Simulation summary

formula & space group & theory & volume-normalized absorption cross section of a small nanosphere in water (400–700 nm) [μm²/μm³] & volume-normalized absorption cross section of a small nanosphere in water (700–1350 nm) [μm²/μm³] \\
\hline
tetragonal RhMoTiZr & P4mm & r2SCAN & 12 & 3.9 \\
Ti5NbNi4 & P4/mmm & r2SCAN & 14 & 4.9 \\
monoclinic CuTa$_2$P & P2$_1$/m & r2SCAN & 12 & 4.7 \\
HfNbN2 & Pbcm & r2SCAN & 13 & 9.2 \\
orthorhombic Al$_6$Ag$_2$Pd & Immm & r2SCAN & 20 & 1.9 \\
tetragonal VTi$_2$Sc & P4/mmm & r2SCAN & 12 & 5.1 \\
orthorhombic OsCo$_2$Cr & Cmcm & r2SCAN & 6.6 & 2.4 \\
hexagonal PtMg$_2$Si & P6$_3$/mmc & r2SCAN & 14 & 6.2 \\
tetragonal AlMoNb$_{14}$ & P4/mmm & r2SCAN & 13 & 3.1 \\
monoclinic PtLa$_4$Se$_2$S & P2/m & r2SCAN+rVV10 & 16 & 14 \\
monoclinic Mo$_6$AgTe$_6$ & C2/m & r2SCAN+rVV10 & 7.0 & 2.3 \\
monoclinic BiGa$_4$Zn & C2/m & r2SCAN & 7.2 & 2.4 \\
tetragonal Al$_5$Ir$_4$Rh & P4/mmm & r2SCAN & 16 & 6.5 \\
rhombohedral SnHf$_6$C & R-3 & r2SCAN & 13 & 5.1 \\
orthorhombic In$_3$CuSr$_4$ & Pmm2 & r2SCAN & 32 & 8.3 \\
V2IrN & R-3m & r2SCAN & 9.4 & 3.0 \\
RuI2Br & Amm2 & r2SCAN+rVV10 & 13 & 1.7 \\
Fr2In3 & I4/mmm & r2SCAN & 19 & 3.3 \\
hexagonal Ru$_3$Sc$_3$SiP$_2$ & P-62m & r2SCAN & 11 & 4.8 \\
Ca8CuN2 & C2/m & r2SCAN & 37 & 15 \\
cubic GaZnScY & F-43m & r2SCAN & 13 & 3.5 \\
rhombohedral Sn$_2$Ni$_3$ & R-3m & r2SCAN & 20 & 4.0 \\
orthorhombic Zn$_2$NiMgLa & Imm2 & r2SCAN & 18 & 5.1 \\
monoclinic HTeSe$_2$ & C2/m & r2SCAN+rVV10 & 24 & 2.1 \\